Simulation summary

1. gas-phase dissociative electron attachment e⁻ + ZnCl(iPr-amd) → Zn(iPr-amd) + Cl⁻, iPr-amd: N,N'-diisopropylacetamidinato: ωB97M-V//ωB97X-D3(BJ) (remark: not checked against measurements) minimum energy thermochemically required for the reaction at 0 K 1.15 eV
2. MoSi2-type TaNi₂, r2SCAN-relaxed structure: r2SCAN+SOC + Boltzmann transport with a constant relaxation time (remark: the same calculation in r2SCAN missed its lab check on Hall coefficients for a constant mean free path; the lattice has imaginary phonons at 295 K in one or more functionals) low-field ordinary Hall constant at 295 K for a field applied along the a direction (positive if hole-like) 2.66 ×10⁻¹⁰ m³/C, normal Hall coefficient at 295 K in a weak magnetic field parallel to c (negative for n-type conduction) 2.17 ×10⁻¹⁰ m³/C, orientation-averaged normal Hall coefficient at 295 K (low field, negative for n-type conduction) 2.50 ×10⁻¹⁰ m³/C
3. bare Cu(100) substrate, ordered monolayer of the thiol C11H24S (R-SH → RS* + ½ H2, R = undecyl): r2SCAN+rVV10 on rev-vdW-DF2 geometries (remark: this kind of calculation missed its lab check; without the metal adatoms that real thiolates bind) energetically most favorable coverage on a per-molecule basis (out of 3.94, 4.51 and 5.26) 3.94 molecules/nm²
4. β-Si₃N₄(0001) surface terminated with 6.0 OH nm⁻² and 6.0 NH nm⁻², reaction O-H* + Hf(OtBu)4 → O-Hf(OtBu)3* + tBuOH (Hf(OtBu)4 = tetrakis(tert-butoxo)hafnium), lateral cell area 1.50 nm², under 10 Pa of gas: transition-state theory on ωB97M-V//r2SCAN+rVV10 (remark: r2SCAN+rVV10 missed its lab check on sticking probabilities; the slab has a lower form) Arrhenius activation energy Ea with the adsorbed state as initial state, T = 250 °C 0.29 eV, lg(k/s⁻¹) for the reaction starting from the adsorbed state, 250 °C 7.9, log10(k_rev/s⁻¹) at 250 °C 3.3, log10 of the reaction probability per impingement at T = 250 °C -2.8